splitting of the silicon–fluorine bond of Si(SiH3)3–F (a cluster mimicking silicon etched with a halogen) by OH⁻ in water, 2 further explicit waters, etchant at 1 mol/L, associative path by r²SCAN-D4/SMD//B3LYP-D4 (remark: this method missed its lab check; no saddle was found, so a constrained structure stands in for it; in ωB97M-V/SMD it lies below a neighboring minimum, so is no barrier from that side) -> Gibbs energy of the first transition state relative to the separated reactants (Si-O forms and H transfer, 25 °C) 33.0 kJ/mol
the aqueous cleavage of the Ge-Ge bond of GeH3-GeH3 (a cluster model of germanium) by HF2⁻, 3 further explicit waters, etchant at 1 mol/L, direct path with no adduct by ωB97M-V/C-PCM//B3LYP-D4 (remark: this method missed its lab check; no saddle was found, so a constrained structure stands in for it) -> Gibbs energy of the first transition state relative to the separated reactants (Ge-F forms and Ge-Ge breaks, 25 °C) 146.7 kJ/mol
oxidation of the Si–H bond in Si(OH)3-H by peracetic acid in aqueous solution, 3 further explicit waters, etchant at 1 mol/L, multistep oxidation by LC-ωPBE-D3(BJ)/SMD//B3LYP-D4 (remark: this method missed its lab check; in ωB97M-V/SMD it lies below a neighboring minimum, so is no barrier from that side) -> Gibbs energy of the first transition state relative to the separated reactants (Si-O forms and H transfer, 25 °C) 66.2 kJ/mol
the aqueous cleavage of the Ge-Si bond of GeH(GeH3)(SiH3)-SiH3 (a cluster model of SiGe) by F⁻, 3 further explicit waters, etchant at 1 mol/L, direct path with no adduct by ωB97M-V/C-PCM//B3LYP-D4 (remark: this method missed its lab check; no saddle was found, so a constrained structure stands in for it) -> Gibbs energy of the first transition state relative to the separated reactants (Ge-F forms and Ge-Si breaks, 25 °C) 169.3 kJ/mol, Gibbs energy of the second transition state relative to the separated reactants (Ge-O forms, 25 °C) 179.3 kJ/mol
Si-N bond breaking in silicon nitride (modeled by the cluster Si(NH2)2(OH)-NHSiH3) by an aqueous etchant of HF plus H3PO4, 3 further explicit waters, etchant at 1 mol/L, its parts already together, associative path by r²SCAN-D4/SMD//B3LYP-D4 (remark: this method missed its lab check; the vibrations don't confirm a saddle) -> Gibbs energy of the first transition state relative to the separated reactants (Si-F forms, 25 °C) 5.1 kJ/mol
Ge(OSiH3)3-SiH3 + CH3C(O)OOH reaction in water (Ge–Si bond oxidation, cluster model of SiGe under native oxide), 3 further explicit waters, etchant at 1 mol/L, multistep oxidation by ωB97M-V/C-PCM//B3LYP-D4 (remark: this method missed its lab check; no saddle was found, so a constrained structure stands in for it) -> Gibbs energy of the first transition state relative to the separated reactants (Si-O forms, 25 °C) 43.5 kJ/mol
aqueous cleavage of the Si-H bond of Si(SiH3)(PH2)(OH)-H (a cluster model of silicon with phosphorus) by HF, 3 further explicit waters, etchant at 1 mol/L, associative path by LC-ωPBE-D3(BJ)/SMD//B3LYP-D4 (remark: this method missed its lab check; in ωB97M-V/SMD it lies below a neighboring minimum, so is no barrier from that side) -> Gibbs energy of the first transition state relative to the separated reactants (Si-F forms and 2 H transfers, 25 °C) 55.5 kJ/mol
Si–H bond breaking by F⁻ attack on Si(GeH3)2F-H in water (cluster model for SiGe), 3 further explicit waters, etchant at 1 mol/L, associative path by LC-ωPBE-D3(BJ)/SMD//B3LYP-D4 (remark: this method missed its lab check; no saddle was found, so a constrained structure stands in for it) -> Gibbs energy of the first transition state relative to the separated reactants (Si-F forms, 25 °C) 33.1 kJ/mol
aqueous cleavage of the Sn-O bond of Sn(CH3)(OH)2-OSn(OH)2CH3 (a cluster model of a tin-oxo resist) by HF2⁻, 3 further explicit waters, etchant at 1 mol/L, a path on which the metal first binds the new group by LC-ωPBE-D3(BJ)/SMD//B3LYP-D4 (remark: this method missed its lab check; in ωB97M-V/SMD it lies below a neighboring minimum, so is no barrier from that side; includes the metal's uptake of water; the metal may hold too few waters; forms with a further bridge, which can be much lower, were left out) -> Gibbs energy of the first transition state relative to the separated reactants (Sn-F forms and H transfer, 25 °C) 10.5 kJ/mol
rupture of the Ge–Si bond of Ge(SiH3)(OH)2-SiH3 (a molecular model of SiGe) in water on attack by HO2⁻ (whose O–O linkage stays intact), 3 further explicit waters, etchant at 1 mol/L, associative path by PBE0-D3(BJ)/SMD//B3LYP-D4 (remark: this method missed its lab check; no saddle was found, so a constrained structure stands in for it) -> Gibbs energy of the first transition state relative to the separated reactants (Ge-O forms, 25 °C) 24.8 kJ/mol
aqueous reaction in which H2O2 oxidizes the silicon–silicon bond of Si(OH)F-Si on an edge of the hydrogen-capped ten-silicon cage representing the silicon (100) face, 3 further explicit waters, etchant at 1 mol/L, multistep oxidation by r²SCAN-D4/SMD//B3LYP-D4 (remark: this method missed its lab check; in ωB97M-V/SMD it lies below a neighboring minimum, so is no barrier from that side) -> Gibbs energy of the first transition state relative to the separated reactants (Si-O forms and H transfer, 25 °C) 34.0 kJ/mol
F⁻ attack on a SiF3-GeH3 cluster representing SiGe with Si–Ge bond rupture in aqueous medium, 3 further explicit waters, etchant at 1 mol/L, associative path by ωB97M-V/C-PCM//B3LYP-D4 (remark: this method missed its lab check; no saddle was found, so a constrained structure stands in for it; in ωB97M-V/SMD it lies below a neighboring minimum, so is no barrier from that side) -> Gibbs energy of the first transition state relative to the separated reactants (Si-F forms, 25 °C) 35.4 kJ/mol